First-principles data

Compound  Method  P-H distance (broken bond, in the product) [Å]  P-H Mayer bond order (broken bond, in the product)  Rh-P distance (new bond in the product) [Å]  Rh-P Mayer bond order (new bond in the product)  Rh-H distance (new bond in the product) [Å]  Rh-H Mayer bond order (new bond in the product)
gas-phase oxidative addition Rh(C2H4)Cp + PH3 → RhH(C2H4)(PH2)Cp  ωB97X-D3(BJ)  2.34  0.13  2.32  0.91  1.53  0.78